DFT results

Task: estimate the DFT-PBE result for the (10-11) face of NiPt2B2 (R-3m) (without spin polarization).
Answer: surface energy 0.9 J/m2

Q: What does r2SCAN+rVV10 give for the (100) surface of TiPdPb (F-43m)?
A: The surface energy is 1.6 J/m2.

Q: What does DFT-r2SCAN give for the (100) face of Pt2CuZn (P4/mmm)?
A: The surface energy is 1.9 J/m2.

Task: estimate the r2SCAN+rVV10 result for the (101) face of Rb2PdBr4 (I4/mmm).
Answer: surface energy 0.2 J/m2

Task: estimate the DFT-r2SCAN result for the (0001) face of Ni3Sb2Se2 (R-3m) (without spin polarization).
Answer: surface energy 0.1 J/m2

Task: estimate the r2SCAN+rVV10 result for the (101) face of LaPtGe (I41md).
Answer: surface energy 1.4 J/m2

Q: What does DFT-PBE give for the (010) surface of CuZn2Te3 (Cmc21)?
A: The surface energy is 0.3 J/m2.

Task: estimate the r2SCAN+rVV10 result for the (010) face of AcPtSn (P21/c).
Answer: surface energy 1.1 J/m2

Task: estimate the DFT-r2SCAN result for the (10-11) face of Ba2RhIr3 (R-3m).
Answer: surface energy 0.6 J/m2

Task: estimate the r2SCAN+rVV10 result for the (311) face of ScPb (Fm-3m) (remark: perhaps lowered by a distortion).
Answer: surface energy 0.8 J/m2

Q: What does r2SCAN+rVV10 give for the (20-21) surface of LaIr3B2 (P6/mmm)?
A: The surface energy is 2.0 J/m2.

Q: What does DFT-r2SCAN give for the (100) face of TiNb (Pm-3m)?
A: The surface energy is 2.0 J/m2.

Q: What does DFT-PBE give for the (11-20) face of AuVS2 (P-6m2)?
A: The surface energy is 1.0 J/m2.

Task: estimate the DFT-r2SCAN result for the (111) face of ZrAu5Al2 (P4/mmm).
Answer: surface energy 1.0 J/m2

Q: What does r2SCAN+rVV10 give for the (0001) face of BaGaSi (P-6m2)?
A: The surface energy is 1.1 J/m2.

Task: estimate the DFT-r2SCAN result for the (001) face of ThTa8Ru (P4/nmm).
Answer: surface energy 1.0 J/m2

Task: estimate the DFT-PBE result for the (111) face of MgCu2-type ThRu2.
Answer: surface energy 1.9 J/m2

Task: estimate the DFT-PBE result for the (013) face of MoPt2-type VPt2.
Answer: surface energy 2.0 J/m2

Q: What does r2SCAN+rVV10 give for the (331) face of LiGaGe (F-43m) (remark: may be polar)?
A: The surface energy is 0.9 J/m2.

Q: What does DFT-r2SCAN give for the (110) face of Ca6AlSbO2 (Fm-3m) (alt. termination)?
A: The surface energy is 1.2 J/m2.

Q: What does DFT-r2SCAN give for the (331) surface of LiCaPtSn (F-43m)?
A: The surface energy is 0.7 J/m2.

Q: What does r2SCAN+rVV10 give for the (110) face of CsCa(CN)3 (Fm-3m)?
A: The surface energy is 0.4 J/m2.

Q: What does DFT-PBE give for the (001) surface of Th5GeS4 (I4/mmm)?
A: The surface energy is 0.8 J/m2.

Q: What does DFT-r2SCAN give for the (001) face of SmPt3Si (P4mm)?
A: The surface energy is 1.4 J/m2.